formula; space group; case; method; remark; result
Fe2Co3Au3; P4mm; -; PET-OMat-S (machine-learned potential); -; lowest zone-centre optic mode frequency (negative when imaginary) 70.36 cm⁻¹
alpha-lithium aluminate; -; -; SevenNet-0 (machine-learned potential); -; lowest zone-centre optic mode frequency (negative when imaginary) 227.0 cm⁻¹
NiIr2Fe; P-6m2, #187; -; SevenNet-l3i5 (machine-learned potential); -; lowest zone-centre optic mode frequency (negative when imaginary) 51.41 cm⁻¹
LiBGeO4; I-4, #82; ε_biax = -1.2% in the (001) plane; DFT-PBEsol; -; lowest zone-centre optic mode frequency (negative when imaginary) 230.8 cm⁻¹
sulvanite-type copper vanadium selenide; -; -; MACE-MPA-0+D3(BJ) (machine-learned potential); -; lowest zone-centre optic mode frequency (negative when imaginary) 68.80 cm⁻¹
Ta2Br; C2/m, #12; -; PET-MAD-S 1.6 (machine-learned potential); -; lowest zone-centre optic mode frequency (negative when imaginary) 36.61 cm⁻¹
HfSSe; P3m1, #156; strained +2.25% in shear between [1-100] and [0001]; SevenNet-l3i5+D3(BJ) (machine-learned potential); -; lowest zone-centre optic mode frequency (negative when imaginary) 113.8 cm⁻¹
Li5SbO; F-43m, #216; in the Li5BiO lattice; DFT-PBEsol; -; lowest zone-centre optic mode frequency (negative when imaginary) -77.41 cm⁻¹
Sn8CuPd; C222, #21; -; PET-MAD-S 1.6 (machine-learned potential); -; lowest zone-centre optic mode frequency (negative when imaginary) 30.89 cm⁻¹
ordered Ge0.5Si2.5N4; R-3m, #166; (0001) in-plane biaxial strain of -3%, no out-of-plane cell relaxation; DFT-PBEsol; -; "lowest zone-centre optic mode frequency (negative when imaginary) 233.0 cm⁻¹; direction-averaged optical dielectric constant 5.369; directionally averaged long-wavelength refractive index 2.317; birefringence (ne − no) 0.067"
Al2B2N3As; Pmm2, #25; -; PET-OMat-S (machine-learned potential); -; lowest zone-centre optic mode frequency (negative when imaginary) -186.6 cm⁻¹
Sn6Cr2Mo; C222, #21; -; SevenNet-l3i5 (machine-learned potential); -; lowest zone-centre optic mode frequency (negative when imaginary) -41.76 cm⁻¹
cadmoselite (cadmium selenide); -; +2% [0001] uniaxial strain; Stillinger-Weber (force field); -; lowest zone-centre optic mode frequency (negative when imaginary) 73.14 cm⁻¹
RbCdScN2; P-4m2; -; MACE-MPA-0 (machine-learned potential); -; lowest zone-centre optic mode frequency (negative when imaginary) 39.72 cm⁻¹
Ag4AsBr; R-3m, #166; -; PET-MAD-S 1.6 (machine-learned potential); -; lowest zone-centre optic mode frequency (negative when imaginary) -34.61 cm⁻¹
cubic K3Bi; Fm-3m; -; SevenNet-l3i5+D3(BJ) (machine-learned potential); -; lowest zone-centre optic mode frequency (negative when imaginary) 64.68 cm⁻¹
MoMnBa2Se6; I4/m, #87; -; PET-OMat-S (machine-learned potential); not the ground state; lowest zone-centre optic mode frequency (negative when imaginary) -105.4 cm⁻¹
Ta5NbC6; P-3m1, #164; -; PET-OMAD-S (machine-learned potential); -; lowest zone-centre optic mode frequency (negative when imaginary) 68.66 cm⁻¹
ordered InP0.5Sb0.5; P-4m2, #115; -; DFT-PBEsol; -; lowest zone-centre optic mode frequency (negative when imaginary) 32.44 cm⁻¹
ordered Ge0.75Sn0.25; P-3m1, #164; ε_biax = +0.8% in the (0001) plane; SevenNet-l3i5 (machine-learned potential); -; lowest zone-centre optic mode frequency (negative when imaginary) 34.26 cm⁻¹
Bi3SbS6; R3m, #160; -; PET-MAD-S 1.6+D3(BJ) (machine-learned potential); -; lowest zone-centre optic mode frequency (negative when imaginary) 19.64 cm⁻¹
MoNbN2; P-6m2, #187; -; DFT-PBEsol; -; lowest zone-centre optic mode frequency (negative when imaginary) 185.6 cm⁻¹
Al2NiTi; I4/mmm, #139; +1.5% [001] uniaxial strain; MEAM (force field); doubtful: it relaxed to a cell whose proportions differ from the given one's by over 8%; lowest zone-centre optic mode frequency (negative when imaginary) 124.3 cm⁻¹
ZnCdSrAs2; P3m1, #156; ε_biax = +1% in the (0001) plane; r²SCAN+D4; -; lowest zone-centre optic mode frequency (negative when imaginary) 62.88 cm⁻¹
AuAg3Cl4; I4/mmm, #139; -; PET-OMat-S (machine-learned potential); -; lowest zone-centre optic mode frequency (negative when imaginary) 26.30 cm⁻¹
CsAsBr4; Cmmm; -; PET-OMAD-S (machine-learned potential); -; lowest zone-centre optic mode frequency (negative when imaginary) -81.60 cm⁻¹
CoPd3SiGe3; Pm; -; MACE-MPA-0 (machine-learned potential); -; lowest zone-centre optic mode frequency (negative when imaginary) 82.59 cm⁻¹
PbFe2; P63/mmc, #194; -; PET-OMat-S (machine-learned potential); -; lowest zone-centre optic mode frequency (negative when imaginary) -85.52 cm⁻¹
NbZrN2; P-6m2, #187; (0001) in-plane biaxial strain of +3%, no out-of-plane cell relaxation; SevenNet-l3i5 (machine-learned potential); -; lowest zone-centre optic mode frequency (negative when imaginary) 126.6 cm⁻¹
gallium nitride (GaN); -; nanosheet; PET-OMat-S (machine-learned potential); -; lowest zone-centre optic mode frequency (negative when imaginary) 281.7 cm⁻¹
BeZrSi; P63/mmc, #194; ε_biax = -0.75% in the (10-10) plane; CHGNet 0.3.0 (machine-learned potential); -; lowest zone-centre optic mode frequency (negative when imaginary) 86.17 cm⁻¹
SiO2; Pna21; +1.6% uniaxial strain along [001]; MACE-MPA-0 (machine-learned potential); -; lowest zone-centre optic mode frequency (negative when imaginary) 85.03 cm⁻¹